Computed values

When the (110) face of TiNbMo2 (space group Fm-3m) (8.9 Å slab) is calculated with MS-PBEl, the vacuum work function is 4.4 eV.
We ran DFT (PBEsol) on CuMnSnSe4 (space group Imma) and found that its lattice constant a is 7.447 Å, its length of lattice vector b is 7.562 Å and its c-axis length is 10.62 Å.
We ran DFT (LDA) on the (10-10) surface of NbAu2 (space group P6/mmm) (12.0 Å film) (remark: doubtful: it includes the strain energy of another functional's geometry) and found that its specific surface energy is 2.4 J/m^2.
We ran r2SCAN+D3(BJ)-ATM on Pd5Al6 (space group C2/m) and found that its D(E) averaged from about 0.4 eV below to about 0.4 eV above E_F is 0.292 states/eV per atom.
We ran DFT (r2SCAN) on neutral antisite Rh on the Sc sublattice (RhSc) in Sc2Rh6B (space group Fm-3m) (36-atom simulation cell) and found that its D(E) averaged from about 0.4 eV below to about 0.4 eV above E_F is 0.767 states/eV per atom.
When CaMgSn2P4O16 (space group C2/m) is calculated with MACE-MPA-0 (machine-learned potential), the Voigt–Reuss–Hill shear modulus is 48.43 GPa, the isotropic Young's modulus in the Voigt–Reuss–Hill (VRH) scheme is 116.9 GPa, the ω_max(Γ) of the simulation cell is 1168 cm-1, the formation energy referenced to the C2/m phases of CaSnP2O8 and MgSnP2O8 is 18.50 meV per atom, the polycrystalline Poisson's ratio ν (Hill average) is 0.207 and the v_L (polycrystal) is 5.948 km/s.
We ran DFT (r2SCAN) on the (10-10) face of Nb4V2Mo3 (space group P-3m1) (11.6 Å slab) and found that its vacuum work function is 3.9 eV.
We ran DFT (r2SCAN) on a neutral Mg-site vacancy (VMg) in MgCdZnSe3 (space group Cm) (36-atom cell, chemical potentials of the pure elements) and found that its formation energy E_f is 5.3 eV.
We ran DFT (r2SCAN) on the (100) face of CaAg2SiSe4 (space group I222) (3.5 Å slab) and found that its specific surface energy is 0.2 J/m^2.
We ran DFT (r2SCAN) on Se substituting for Te (site 1 of 2) in Y8GeAs3Te4 (space group R-3m) (1 in 8) and found that its substitution energy is -0.7 eV.
When InPd4Sb3 (space group Imm2) is calculated with DFT (PBEsol), the min. optical phonon freq. at Γ (imag. as negative) is 66.83 cm-1.
When FePt4Ni7 (space group P-1) is calculated with DFT (PBEsol) (remark: without LO-TO splitting), the highest-frequency Γ mode without LO–TO splitting is 274 cm-1.
We ran PET-OMAD-S (machine-learned potential) on In on the vanadium site (In_V) in Cu3Au-type VIr3 (1/8 substitution) and found that its substitution energy is 1.8 eV.
When a neutral Ru-site vacancy (VRu) in RuSbP (space group Pmn21) (24-atom simulation cell) is calculated with DFT (LDA), the calculated energy separation between the highest filled and lowest empty states is 0.000 eV.
We ran HSE06+D3(BJ) on an atomically thin sheet of TiMoSe4 (space group Cm) (3 ML) and found that its vacuum work function is 6.0 eV.
We ran BEEF-vdW on Sn substituting for Al (site 2 of 2) in InAlO3 (space group R3) (1 in 8) (remark: doubtful: the cell isn't fully relaxed) and found that its substitution energy is 4.8 eV.